When a neutral germanium antisite on the tellurium site (site 2 of 7) in trigonal ScGeSb3Te7 (P3m1) (supercell size: 36 atoms) is calculated with r2SCAN+rVV10 (remark: doubtful), the total magnetic moment per cell is 0.444 μB and the largest on-site spin moment is 0.048 μB. We ran r2SCAN+rVV10 on sulfur on the chlorine site in a sheet of MnSn2O2Cl2 (1 of 10 replaced) (remark: not the ground state) and found that its total magnetic moment per cell is 24 μB and its largest on-site spin moment is 4.295 μB. We ran r2SCAN+SOC on a neutral Zr vacancy in Ra2ZrSnO6 (Fm-3m) (40-atom cell) (remark: doubtful: the moment doesn't fit the electron count, so bands are partly filled on this k-mesh) and found that its total magnetic moment per cell is 3.883 μB, its largest on-site spin moment is 0.309 μB and its maximum absolute local orbital moment is 0.006 μB. When a neutral vacancy on the zirconium sublattice in tetragonal ZrCrB (P4/nmm) (supercell size: 24 atoms) is calculated with optB88-vdW (remark: doubtful), the total magnetic moment per cell is 0.004 μB. When Te substituting for Cl in Na3InCl6 (R-3) (1 in 18) is calculated with rMS-RPBEl, the total magnetic moment per cell is 1.002 μB and the largest on-site spin moment is 0.470 μB. We ran PBEsol+U on vanadium on the chromium site in monoclinic K2Cr2O7 (C2/c) (1 of 8 replaced) and found that its total magnetic moment per cell is 1 μB and its largest on-site spin moment is 0.587 μB. When Ti substituting for Sc in Sc2Zr3N4 (P-3m1) (1 in 8) is calculated with MS-PBEl (remark: doubtful), the total magnetic moment per cell is 1.691 μB. When a neutral vacancy on the hafnium sublattice (site 1 of 2) in monoclinic Hf3SnO8 (C2/m) (supercell size: 36 atoms) is calculated with DFT-r2SCAN, the total magnetic moment per cell is 4 μB and the largest on-site spin moment is 0.825 μB. When gallium on the nitrogen site in cubic SiN2 (Pa-3) (1 of 32 replaced) is calculated with BLYP+U, the total magnetic moment per cell is 2 μB and the largest on-site spin moment is 0.569 μB. We ran DFT-r2SCAN on Cu substituting for Zn in ZnGeSn2O6 (R3) (1 in 4) and found that its total magnetic moment per cell is 1 μB and its largest on-site spin moment is 0.241 μB. When a neutral Li interstitial in Y3CuSiSe7 (P63) (24-atom cell) is calculated with DFT-r2SCAN (remark: doubtful), the total magnetic moment per cell is 0.387 μB and the largest on-site spin moment is 0.082 μB. We ran DFT-r2SCAN on a neutral vacancy on the silicon sublattice (site 2 of 2) in monoclinic SnGeSi2O8 (P2) (supercell size: 24 atoms) and found that its total magnetic moment per cell is 4 μB and its largest on-site spin moment is 0.658 μB. When cesium on the barium site (10-fold site) in hexagonal Ba4OBr6 (P63mc) (1 of 16 replaced) is calculated with r2SCAN+rVV10, the total magnetic moment per cell is 1 μB and the largest on-site spin moment is 0.896 μB. We ran TM on a neutral vacancy on the oxygen sublattice (next to 1 Mo and 1 V) in tetragonal TiV2MoO10 (P4) (supercell size: 28 atoms) and found that its total magnetic moment per cell is 2 μB. We ran mTASK on Ba substituting for K (site 1 of 2) in K2ScTlI6 (R3) (1 in 8) and found that its total magnetic moment per cell is 1 μB and its largest on-site spin moment is 0.304 μB. When a neutral vacancy on the fluorine sublattice (2-fold site) in tetragonal CsSrF3 (P4/mbm) (supercell size: 30 atoms) is calculated with r2SCAN+D4, the total magnetic moment per cell is 1 μB and the largest on-site spin moment is 0.029 μB.